Computed values

compound & symmetry & case & theory & remark & surface energy [J/m²] \\
\hline
ThSi2 & I41/amd & (107) surface & DFT-r2SCAN & - & 0.9 \\
Nd3ON2(010) surface & Immm & - & DFT-r2SCAN & - & 1.3 \\
TlHg3Cd3GeAs3Se12(01-12) surface & R3 & - & r2SCAN+rVV10 & - & 0.5 \\
LiScGe & P-62m & (10-11) surface & DFT-r2SCAN & - & 1.3 \\
Na3MgBiSe(021) surface & Cc & - & r2SCAN+rVV10 & - & 0.3 \\
SrCdSn2O6(0001) surface & R3 & - & DFT-r2SCAN & - & 0.7 \\
MoTcB4 & Pmmn & (101) surface & DFT-r2SCAN & - & 3.0 \\
Ba2LaAs2Cl(0001) surface & P-3m1 & - & DFT-r2SCAN & may be polar & 0.6 \\